DFT results

According to r²SCAN, B$_\text{i}$ migration in Si$_2$N$_2$O (Cmc2$_1$) (path: the lowest for long-range travel along one line, charge +3) (remark: not checked against measurements) has a barrier height for migration of 1.57 eV.
According to RPBE on r²SCAN geometries, La migration by the vacancy mechanism in TaB2 (P6/mmm) (on Ta's site, paired with a vacancy of Ta) (remark: not checked against measurements; activation energies built on it missed their lab check) has a migration barrier within the (001) plane of 5.68 eV, an upper bound on the migration barrier for three-dimensional diffusion of 8.62 eV and a highest saddle-point energy for solute jumps, relative to the most stable solute–vacancy pair of 3.96 eV.
According to GGA-PBEsol, the Si vacancy on Si-terminated C11b MoSi2(001) (ideal cut, lowest-energy termination) (remark: the same calculation in r2SCAN missed its lab check on pure metals' adatoms; this ideal face wouldn't be stable in equilibrium) has a barrier height for migration of 1.21 eV.
According to PBEsol on r²SCAN geometries, vacancy-mediated migration of germanium in WC (P$\bar{6}$m2) (W-site substitutional–vacancy pair, vacancy also on the W site) (remark: not checked against measurements; activation energies built on it missed their lab check) has a migration barrier within the (001) plane of 3.49 eV, an upper bound on the migration barrier for three-dimensional diffusion of 4.14 eV and a highest saddle-point energy for solute jumps, relative to the most stable solute–vacancy pair of 0.29 eV.